| Formula | Symmetry | Theory | Formation energy [eV per atom] |
|---|---|---|---|
| BaMgGa3 | I-4m2 | PBEsol | -0.42 |